TlSrO2Cl [P21/m] by r2SCAN => electron effective mass 0.70 m_0